DFT results

formula & system & method & remark & result \\
\hline
reaction Ru(hfac)2(CO)2* → Ru(hfac)2(CO)* + CO* on Ru(0001) precovered with 5.0 O per nm² & 1.59 nm² cell, hfac: hexafluoroacetylacetonate & harmonic transition-state theory on r²SCAN+rVV10//rev-vdW-DF2 & the same calculation in rev-vdW-DF2 missed its lab check on clean surfaces' barriers; may be too fast, as any rise to the separated fragments isn't counted & decadic logarithm of the forward rate coefficient in s⁻¹ at 200 °C 11.6; decadic logarithm of the forward rate coefficient in s⁻¹ at 300 °C 11.9; decadic logarithm of the forward rate coefficient in s⁻¹ at 400 °C 12.0 \\
reaction Rh(EtCp)(chd)* → Rh(cyclo[CH2CHCHCHCHCH])(EtCp)* + H* on Rh(100) & chd: 1,3-cyclohexadiene & harmonic transition-state theory on r²SCAN+rVV10//rev-vdW-DF2 & the same calculation in rev-vdW-DF2 missed its lab check on barriers; a lower path, on which other bonds change too, may exist & decadic logarithm of the forward rate coefficient in s⁻¹ at 200 °C 2.2; decadic logarithm of the forward rate coefficient in s⁻¹ at 300 °C 4.0; decadic logarithm of the forward rate coefficient in s⁻¹ at 400 °C 5.3; log10 of the probability of reaction per surface impingement from the gas at 300 °C 0.0 \\
reaction Ir(C2H4)2(Cp)* → Ir(C2H4)2* + (Cp)* on Ir(111) precovered with 1.2 (Cp) per nm² & simulation cell of 1.61 nm² in the surface plane & harmonic transition-state theory on r²SCAN+rVV10//rev-vdW-DF2 & the same calculation in rev-vdW-DF2 missed its lab check on clean surfaces' barriers; DFT didn't follow the whole path; may be too fast, as any rise to the separated fragments isn't counted & decadic logarithm of the forward rate coefficient in s⁻¹ at 200 °C 3.8; decadic logarithm of the forward rate coefficient in s⁻¹ at 300 °C 5.2; decadic logarithm of the forward rate coefficient in s⁻¹ at 400 °C 6.2 \\
reaction MoHCp(CO)3* + O* → MoHCp(CO)2* + CO2* on Mo(110) precovered with 11.4 O per nm² & simulation cell of 1.75 nm² in the surface plane & harmonic transition-state theory on RPBE//rev-vdW-DF2 & a bond is so stretched that an adsorbate may be little more than its pieces; it may split as it lands; the layer rearranges into a lower form than its reference; the layer has a lower arrangement that the search missed; the barrier may be far too high, as the path may not begin at the reactant's lowest pose; the layer rearranges into a higher form than its reference, and a lower one may exist; may be too fast, as any rise to the separated fragments isn't counted & log10(k$_{f}$/s⁻¹) at 200 °C, per site at unit coverages -16.7; log10(k$_{f}$/s⁻¹) at 300 °C, per site at unit coverages -11.5; log10(k$_{f}$/s⁻¹) at 400 °C, per site at unit coverages -7.8 \\